Computed values

AFQMC predicts that As2SeSBr2 (space group Pm) has a cohesive energy of 2.677 eV/atom.